{"compound": "C13H7Cl3O2", "space_group": "P-1", "method": "r2SCAN+rVV10", "stiffness matrix element C11 [GPa]": 17.6, "stiffness matrix element C12 [GPa]": 4.7, "stiffness matrix element C13 [GPa]": 10.8, "stiffness matrix element C22 [GPa]": 12.2, "stiffness matrix element C23 [GPa]": 8.7, "stiffness matrix element C33 [GPa]": 20.4}
{"compound": "NbOI2", "space_group": "C2", "method": "r2SCAN+rVV10", "stiffness matrix element C46 [GPa]": -2.3}
{"compound": "monoclinic europium orthophosphate", "method": "DFT-r2SCAN", "stiffness matrix element C44 [GPa]": 53.7, "stiffness matrix element C55 [GPa]": 52.7, "stiffness matrix element C66 [GPa]": 52.3, "stiffness matrix element C15 [GPa]": 1.8, "stiffness matrix element C25 [GPa]": -15.0, "stiffness matrix element C35 [GPa]": -16.2}
{"compound": "Zr₃CN₂", "space_group": "Immm", "method": "DFT-r2SCAN", "stiffness matrix element C11 [GPa]": 477, "stiffness matrix element C12 [GPa]": 115, "stiffness matrix element C13 [GPa]": 161, "stiffness matrix element C22 [GPa]": 535, "stiffness matrix element C23 [GPa]": 118, "stiffness matrix element C33 [GPa]": 465}
{"compound": "Sc₃ZrO₆", "space_group": "P2₁/m", "method": "DFT-r2SCAN", "stiffness matrix element C11 [GPa]": 339, "stiffness matrix element C12 [GPa]": 109, "stiffness matrix element C13 [GPa]": 149, "stiffness matrix element C22 [GPa]": 342, "stiffness matrix element C23 [GPa]": 129, "stiffness matrix element C33 [GPa]": 354}
{"compound": "Co₆InAs₄", "space_group": "P6̄m2", "method": "DFT-r2SCAN", "stiffness matrix element C11 [GPa]": 238, "stiffness matrix element C12 [GPa]": 124, "stiffness matrix element C13 [GPa]": 97.5, "stiffness matrix element C33 [GPa]": 207, "stiffness matrix element C44 [GPa]": 41.7}
{"compound": "terlinguaite (Hg₂OCl)", "method": "DFT-r2SCAN", "stiffness matrix element C44 [GPa]": 25.7, "stiffness matrix element C55 [GPa]": 18.2, "stiffness matrix element C66 [GPa]": 11.3, "stiffness matrix element C15 [GPa]": 3.2, "stiffness matrix element C25 [GPa]": 8.2, "stiffness matrix element C35 [GPa]": 0.3}
{"compound": "K₂Au₂P₂Se₆", "space_group": "C2/m", "method": "r2SCAN+rVV10", "stiffness matrix element C46 [GPa]": 3.2}
{"compound": "VRh₆Pd", "space_group": "P4/mmm", "method": "DFT-r2SCAN", "stiffness matrix element C11 [GPa]": 390, "stiffness matrix element C12 [GPa]": 211, "stiffness matrix element C13 [GPa]": 191, "stiffness matrix element C33 [GPa]": 406, "stiffness matrix element C44 [GPa]": 163, "stiffness matrix element C66 [GPa]": 192}
{"compound": "LaRu₂Si", "space_group": "Cmcm", "method": "DFT-r2SCAN", "stiffness matrix element C11 [GPa]": 204, "stiffness matrix element C12 [GPa]": 101, "stiffness matrix element C13 [GPa]": 91.2, "stiffness matrix element C22 [GPa]": 185, "stiffness matrix element C23 [GPa]": 122, "stiffness matrix element C33 [GPa]": 275}
{"compound": "C₂H₇NO₃S", "space_group": "P2₁/c", "method": "r2SCAN+rVV10", "stiffness matrix element C11 [GPa]": 40.2, "stiffness matrix element C12 [GPa]": 18.6, "stiffness matrix element C13 [GPa]": 19.0, "stiffness matrix element C22 [GPa]": 57.0, "stiffness matrix element C23 [GPa]": 19.4, "stiffness matrix element C33 [GPa]": 21.0}
{"compound": "TiNi₂Pt", "space_group": "Cmcm", "method": "DFT-r2SCAN", "stiffness matrix element C44 [GPa]": 72.6, "stiffness matrix element C55 [GPa]": 66.6, "stiffness matrix element C66 [GPa]": 113}
{"compound": "CaAg₂Sn", "space_group": "Pmmn", "method": "DFT-r2SCAN", "stiffness matrix element C11 [GPa]": 117, "stiffness matrix element C12 [GPa]": 38.3, "stiffness matrix element C13 [GPa]": 38.7, "stiffness matrix element C22 [GPa]": 66.5, "stiffness matrix element C23 [GPa]": 33.2, "stiffness matrix element C33 [GPa]": 30.4}
{"compound": "YbSb₂S₄", "space_group": "Pnma", "method": "DFT-r2SCAN", "stiffness matrix element C44 [GPa]": 18.2, "stiffness matrix element C55 [GPa]": 18.2, "stiffness matrix element C66 [GPa]": 20.4}
{"compound": "Cu₃HfTe₄", "space_group": "P4̄3m", "method": "r2SCAN+rVV10", "stiffness matrix element C11 [GPa]": 60.5, "stiffness matrix element C12 [GPa]": 25.5, "stiffness matrix element C44 [GPa]": 18.6}
{"compound": "Cs3La(N3)6", "space_group": "P-1", "method": "DFT-r2SCAN", "stiffness matrix element C24 [GPa]": 0.4, "stiffness matrix element C25 [GPa]": 1.2, "stiffness matrix element C26 [GPa]": 0.3, "stiffness matrix element C34 [GPa]": -0.2, "stiffness matrix element C35 [GPa]": -1.2, "stiffness matrix element C36 [GPa]": 1.2}
{"compound": "Hf2FeCu3Al2", "space_group": "P3m1", "method": "DFT-r2SCAN", "stiffness matrix element C11 [GPa]": 245, "stiffness matrix element C12 [GPa]": 94.0, "stiffness matrix element C13 [GPa]": 86.5, "stiffness matrix element C33 [GPa]": 244, "stiffness matrix element C44 [GPa]": 77.0, "stiffness matrix element C14 [GPa]": 0.8}
{"compound": "V5W3", "space_group": "Cmmm", "method": "DFT-r2SCAN", "stiffness matrix element C11 [GPa]": 332, "stiffness matrix element C12 [GPa]": 205, "stiffness matrix element C13 [GPa]": 179, "stiffness matrix element C22 [GPa]": 331, "stiffness matrix element C23 [GPa]": 173, "stiffness matrix element C33 [GPa]": 369}
{"compound": "FeNi₂Pd₆", "space_group": "Fmmm", "method": "DFT-r2SCAN", "stiffness matrix element C44 [GPa]": 100, "stiffness matrix element C55 [GPa]": 90.4, "stiffness matrix element C66 [GPa]": 100}
{"compound": "BaSnS3", "space_group": "C2/c", "method": "r2SCAN+rVV10", "remark": "elastically unstable", "stiffness matrix element C11 [GPa]": 62.8, "stiffness matrix element C12 [GPa]": 30.0, "stiffness matrix element C13 [GPa]": 22.3, "stiffness matrix element C22 [GPa]": 77.0, "stiffness matrix element C23 [GPa]": 21.8, "stiffness matrix element C33 [GPa]": 114}
{"compound": "La₂Rh₃Al", "space_group": "R3̄m", "method": "DFT-r2SCAN", "stiffness matrix element C11 [GPa]": 186, "stiffness matrix element C12 [GPa]": 53.9, "stiffness matrix element C13 [GPa]": 89.6, "stiffness matrix element C33 [GPa]": 230, "stiffness matrix element C44 [GPa]": 23.0, "stiffness matrix element C14 [GPa]": 5.6}
{"compound": "HfRuPtCu", "space_group": "Pmmm", "method": "DFT-r2SCAN", "stiffness matrix element C44 [GPa]": 125, "stiffness matrix element C55 [GPa]": 126, "stiffness matrix element C66 [GPa]": 120}
{"compound": "Zr₄Ir₃Pt", "space_group": "Pm", "method": "DFT-r2SCAN", "stiffness matrix element C44 [GPa]": 79.6, "stiffness matrix element C55 [GPa]": 48.3, "stiffness matrix element C66 [GPa]": 61.3, "stiffness matrix element C15 [GPa]": -2.0, "stiffness matrix element C25 [GPa]": -1.9, "stiffness matrix element C35 [GPa]": 0.4}
{"compound": "GaGeMoO₆", "space_group": "P4₂nm", "method": "r2SCAN+U", "stiffness matrix element C11 [GPa]": 330, "stiffness matrix element C12 [GPa]": 197, "stiffness matrix element C13 [GPa]": 175, "stiffness matrix element C33 [GPa]": 485, "stiffness matrix element C44 [GPa]": 138, "stiffness matrix element C66 [GPa]": 229}